DFT results

| formula | symmetry | method | result | lab value |
|---|---|---|---|---|
| Ga2Al3P3As2 | R3m, No. 160 | GFN1-xTB (tight binding) | Voigt–Reuss–Hill shear modulus 34.19 GPa; E_VRH 87.24 GPa; C11 118.1 GPa; C12 42.70 GPa; C13 34.24 GPa; C33 125.3 GPa | - |
| AgPbBr3 | Pm | MACE-MPA-0 (machine-learned potential) | Voigt–Reuss–Hill shear modulus 3.58 GPa; E_VRH 9.97 GPa; ν_VRH 0.394; aggregate compressional wave velocity VP 2.067 km/s; polycrystalline transverse sound velocity 0.866 km/s; Debye temperature from elastic constants 86.25 K | - |
| Ti3NbCN3 | P4/mmm, No. 123 | GFN1-xTB (tight binding) | Voigt–Reuss–Hill shear modulus 129.8 GPa; E_VRH 333.2 GPa; C11 463.4 GPa; C12 158.8 GPa; C13 149.9 GPa; C33 462.8 GPa | - |
| LuSc2InN4 | I4/mmm, No. 139 | DFT (PBEsol) | Voigt–Reuss–Hill shear modulus 132.5 GPa; E_VRH 324.2 GPa; C11 361.5 GPa; C12 105.8 GPa; C13 117.8 GPa | - |
| Al2CS | I-42d, No. 122 | PET-OMAD-S (machine-learned potential) | Voigt–Reuss–Hill shear modulus 65.52 GPa; E_VRH 164.7 GPa; C11 172.1 GPa; C12 78.19 GPa; C13 87.06 GPa; C33 166.2 GPa | - |
| Cu2GeSSe2 | Cmc21, No. 36 | DFT (PBEsol) | Voigt–Reuss–Hill shear modulus 30.84 GPa; E_VRH 81.26 GPa; ν_VRH 0.317; aggregate compressional wave velocity VP 4.623 km/s; polycrystalline transverse sound velocity 2.391 km/s; Debye temperature from elastic constants 293.6 K | - |
| ZrNbC2 | R3m | PET-OMat-S (machine-learned potential) | Voigt–Reuss–Hill shear modulus 105.3 GPa; E_VRH 274.5 GPa; C11 409.7 GPa; C12 126.9 GPa; C13 126.6 GPa; C33 519.5 GPa | Zr0.5Nb0.5C (alloy, Fm-3m): Young's modulus 451 GPa (before irradiation) |
| MgTa2O6 | C2/m, No. 12 | DFT (PBEsol) | Voigt–Reuss–Hill shear modulus 48.12 GPa; E_VRH 127.0 GPa; ν_VRH 0.319; aggregate compressional wave velocity VP 5.013 km/s; polycrystalline transverse sound velocity 2.583 km/s | - |